Computed values

[r2SCAN+rVV10] CrK2P2S7 in C2/m: energy above hull = 0.0 meV/atom, cohesive energy = 3.75 eV/atom, density = 2.38 g/cm³